crystal & space group & case & functional & remark & result \\
\hline
amorphous InGaZnO$_4$ with an O vacancy, quenched at a rate of 270 K/ps & - & average over samples & HSE06 (relaxed in HSE06) & a learned potential made the glass; not checked against measurements & percolation barrier for migration, referenced to the deepest site, charge +2 1.46 eV \\
ferroelectric orthorhombic (Pca2_1) Hf$_{0.5}$Zr$_{0.5}$O$_2$ (001) film sandwiched between short-circuited SrO-terminated SrVO$_3$(001) electrodes & - & 8 cation planes thick, ordered alloy, cubic perovskite SrVO3 strained to fit the film, abrupt single-domain model, polarization counted from cubic fluorite, planes counted from the interface that the polarization points away from & r²SCAN+rVV10 & not checked against measurements; the electrode is strained by up to 6.8% & local cation–anion polar displacement normal to the interface at cation plane 2 0.33 angstrom; local cation–anion polar displacement normal to the interface at cation plane 3 0.33 angstrom; local cation–anion polar displacement normal to the interface at cation plane 4 0.33 angstrom; local cation–anion polar displacement normal to the interface at cation plane 5 0.33 angstrom; local cation–anion polar displacement normal to the interface at cation plane 6 0.34 angstrom; local cation–anion polar displacement normal to the interface at cation plane 7 0.37 angstrom \\
the reaction Rh(C2H5)(PF3)2* → Rh(PF3)2* + C2H5* on Al/Rh-terminated RhAl(110) & - & - & optB88-vdW//rev-vdW-DF2 & the same calculation in rev-vdW-DF2 missed its lab check & intrinsic activation energy of the surface step, from the adsorbed reactant 0.36 eV \\
gaseous Ru(EtCp) & - & name: (ethylcyclopentadienyl)ruthenium & r²SCAN-D4//ωB97X-D3(BJ) & - & vertical ionization energy 5.56 eV \\
reaction RuCp2* → Ru(cyclo[CCHCHCHCH])(Cp)* + H* on Al-terminated RuAl(100) precovered with 5.0 C2H5 per nm² & - & supercell area of 1.61 nm² & r²SCAN+rVV10//rev-vdW-DF2 & the same calculation in rev-vdW-DF2 missed its lab check on clean surfaces' barriers & intrinsic activation energy of the surface step, from the adsorbed reactant 1.97 eV; apparent activation barrier, referenced to the gas-phase reactant 1.43 eV; transition-state energy relative to that on the clean surface, both referenced to the gas phase 1.02 eV \\
bare β-Si3N4(0001) & - & C atom (bonded to H and 2 C, and to Si of the surface; one of 2 alike) of intact adsorbed pyridine, coverage 0.67 per nm² & r²SCAN ΔSCF on r²SCAN+rVV10 geometries & its lab check passed, but had no case like this; the surface is metastable, as it has a lower form & C 1s XPS peak position on a binding-energy scale zeroed at the adsorbate-free surface's vacuum level and calibrated with one measured line 289.57 eV \\
amorphous Ga$_2$O$_3$ (a-Ga$_2$O$_3$) & - & O atom (bonded to 4 Ga; 3.00 Å from the defect) at an O vacancy holding two H (charge 0; as two H on metals; the missing O was bonded to 3 Ga; nearest metals Ga at 1.7 Å, Ga at 1.9 Å, Ga at 2.1 Å, Ga at 2.9 Å and Ga at 3.2 Å) & r2SCAN & not checked against measurements; a learned potential made the glass; with the core hole its sign may differ & O 1s binding energy shift in the initial-state approximation, relative to the O mean in the pristine film 0.30 eV; initial-state contribution to the O 1s binding energy shift, referenced to the same atom with no defect present 0.01 eV \\
PdBi intermetallic & P6$_3$/mmc & relaxed using the r2SCAN functional & PBEsol + Boltzmann transport with a constant mean free path & the same calculation in r2SCAN missed its lab check & apparent carrier concentration from the magnitude of the mean Hall coefficient at 295 K 5.21 ×10²² cm⁻³; carrier Hall mobility normalised to a mean free path of 1 nm at 295 K 1.17 cm2/V·s \\
unmodified TiN (100) surface & - & ordered monolayer of the carboxylic acid C11H5F17O2 (R-COOH → RCOO* + ½ H2, R = 1H,1H,2H,2H-perfluorodecyl) & BEEF-vdW on rev-vdW-DF2 geometries & this kind of calculation missed its lab check & energetically most favorable coverage on a per-molecule basis (out of 2.8, 3.2 and 3.74) 3.20 molecules/nm² \\
C & Fd$\bar{3}$m & substitutional Ge, ground-state structure at each charge state q & HSE06 & - & ΔE$_f$ (q = 0) at a hydrostatic volume change ΔV/V$_0$ = -1.5% 483 meV; ΔE$_f$ (q = 0) at a hydrostatic volume change ΔV/V$_0$ = +1.5% -471 meV; change in defect formation energy at -2% biaxial strain in the (001) plane for charge state 0 1143 meV; change in defect formation energy at +2% biaxial strain in the (001) plane for charge state 0 -1096 meV; strain-induced shift in formation energy for charge state q = 0, uniaxial stress along [110], ε = -1% 279 meV; strain-induced shift in formation energy for charge state q = 0, uniaxial stress along [110], ε = +1% -275 meV \\
reaction Co(tmeda)Cl2* → CoCl2* + tmeda* on Co(0001) & - & tmeda: tetramethylethylenediamine & r²SCAN+rVV10//rev-vdW-DF2 & the same calculation in rev-vdW-DF2 missed its lab check; a lower path, on which other bonds change too, may exist; the barrier may be far too high, as the path may not begin at the reactant's lowest pose; it probably has a faster way to split; only an estimate, as no saddle converged & apparent activation barrier, referenced to the gas-phase reactant -1.33 eV \\
non-crystalline Si$_2$N$_2$O & - & one Ne atom, bottleneck geometry for a single cell: centre to nearest atom of the empty glass 1.61 Å, ring composition 5 Si, 4 N and 1 O, shortest guest–glass separation Ne···O 2.12 Å & r²SCAN+rVV10 & a learned potential made the glass & length of the activated jump 6.3 angstrom; Δr$_{max}$ of the glass atoms (initial to final state of the jump) 0.1 angstrom; E$_m$ of that single hop from its higher-energy site (coarser settings) 2.41 eV; single-hop migration barrier from the deeper site (coarser settings) 2.47 eV \\
Si(100)-(2×1), with one H on each dimer atom & - & reaction Si-H* + PH3 → Si-PH2* + H2, 1.18 nm² cell & r²SCAN+rVV10 & - & P-Si distance of the bond formed in the reaction, in the product geometry 2.27 angstrom \\
gaseous WF4⁻ & - & doublet, anion of: tungsten tetrafluoride & r²SCAN-D4//ωB97X-D3(BJ) & - & quartet–doublet electronic energy gap (E$_Q$ − E$_D$) 0.19 eV \\
MeCHO adsorbed on Mo(110), with half a layer of O in threefold hollows (2×1) & - & coverage 0.89 per nm², intact & rev-vdW-DF2 & not checked against measurements & adsorption energy (negative if bound) -1.34 eV \\
otherwise H-covered Si0.5Ge0.5(001)-2×1, strained to the lattice of Si (−2.0%) & - & reaction Cl* + H* → HCl(g) (recombinative desorption) at the two atoms of one dimer (Ge-Cl and Ge-H), 2.36 nm² cell & r²SCAN+rVV10 & one random arrangement of the alloy & ZPE contribution to the activation energy -0.06 eV; change in the reaction energy on including ZPE, with the products fully separated -0.06 eV \\